Simulation summary

compound & symmetry & case & theory & remark & result & lab value \\
\hline
K3ScSi2O7 & P63/mmc & - & r2SCAN & - & density 2.93 g/cm³; energy above competing phases -44 meV/atom; cohesive energy 5.67 eV/atom & - \\
M'-type yttrium orthotantalate & - & - & HSE06 & without LO-TO splitting & highest zone-center phonon frequency 827 cm⁻¹ & highest zone-centre phonon = 818 cm⁻¹ (M' (modified monoclinic), powder, Raman-active modes only, Raman spectroscopy) \\
BP$_5$ & Amm2, no. 38 & - & r2SCAN & - & volume 17.4 Å³ per atom & - \\
Ga$_3$AsS$_3$ & Pc, no. 7 & - & r2SCAN & - & energy above competing phases 13 meV/atom; cohesive energy 3.59 eV/atom & - \\
L12 Ni$_3$Cu & - & - & r2SCAN & - & largest atomic moment 0.62 μB; magnetisation 0.47 T; size of the spin polarisation at Fermi level 62 %; lead of parallel spins over the best other order 52 meV per magnetic atom & - \\
K$_2$AgP & Cmcm, no. 63 & - & r2SCAN+rVV10 & - & static dielectric constant 10.1 & - \\
Y2MgGa2 & P4/mbm & - & r2SCAN & - & width of the hyperbolic range of photon energy 0.00 eV; lightness L* 74; least plasma energy over polarisations 2.85 eV & - \\
NaMnSb & Cmcm, no. 63 & - & r2SCAN+rVV10 & - & density 4.63 g/cm³; cohesive energy 2.89 eV/atom & NaMnSb (Cu2Sb type, P4/nmm): density = 4.39 g/cm³ (measured density) \\
CsSnH2(HF2)F2 & P-1 & no spin & r2SCAN+rVV10 & - & volume 15.2 Å³ per atom & - \\
CsSnAs$_3$O$_6$ & R3, no. 146 & - & r2SCAN & - & hole mass in the heaviest direction 5.57 mₑ; holes' distance to the next band at their edge 0.50 eV; electrons' least distance to the next band, among the states near their edge 0.00 eV; holes' least distance to the next band, among the states near their edge 0.39 eV; distance from the electrons' edge to the other spin's 0.00 eV; distance from the holes' edge to the other spin's 0.00 eV & - \\
Er2Si2O7 & C2/m & - & PET-OMat, Reuss's bound at 300 K (on a structure that the potential relaxed and DFT didn't) & - & Reuss bulk modulus at 300 K by a learned potential 139 GPa & - \\
BaHgO$_2$ & R$\bar{3}$m, no. 166 & - & r2SCAN with independent particles and HSE06's gap, where absorption reaches 1 per μm & by direct transitions alone, 0.11 eV above the indirect gap & photon energy at which absorption reaches 1 per μm 4.09 eV & - \\
AgHg$_2$InTe$_4$ & I$\bar{4}$2m, no. 121 & - & r2SCAN+rVV10 & - & net magnetic moment 0.00 μB per atom & - \\
TiClF$_3$ & I4mm, no. 107 & - & rev-vdW-DF2 & - & volume 17.6 Å³ per atom & - \\
Hg$_8$Sb$_3$O$_4$F$_{15}$ & P1, no. 1 & - & r2SCAN with independent particles and HSE06's gap, at 589 nm & - & birefringence at 589 nm, if that lies below the direct gap 0.515; refractive index at 589 nm, if that lies below the direct gap 1.90 & - \\
LiBi(IO$_3$)$_4$ & Cc, no. 9 & - & r2SCAN+rVV10 & - & net magnetic moment 0.00 μB per atom & - \\
BaMgTe$_2$ & R$\bar{3}$m, no. 166 & - & r2SCAN+rVV10 & - & mean electron effective mass 0.41 electron masses & - \\
YCuIn & P-62m & - & r2SCAN & - & density 7.07 g/cm³; energy above competing phases -37 meV/atom; cohesive energy 3.97 eV/atom; states at Fermi level 0.37 per eV per atom & - \\
ThIrSi & P6$_3$/mmc, no. 194 & - & linear response in r2SCAN & - & electron-phonon coupling λ in r2SCAN 2.46 & - \\
KNa$_2$Sb & Fm$\bar{3}$m, no. 225 & - & r2SCAN, averaged at 300 K & - & mean hole mass 0.928 mₑ & - \\
Sc$_3$ZnC$_4$ & Immm, no. 71 & - & PBE & - & volume 11.8 Å³ per atom & - \\
rock-salt YP & Fm-3m & - & r2SCAN+rVV10 & - & density 4.38 g/cm³; energy above competing phases -271 meV/atom; cohesive energy 5.83 eV/atom; states at Fermi level 0.08 per eV per atom & density = 4.32 g/cm³ (X-ray), cohesive energy = 1051 kJ/mol (heats of formation) \\
NaIn(CO$_3$)$_2$ & R$\bar{3}$, no. 148 & - & HSE06 & - & net magnetic moment 0.00 μB per atom & - \\
TbOBr & R$\bar{3}$m, no. 166 & - & HSE06 & 4f levels left out & calculated least direct gap 5.34 eV & - \\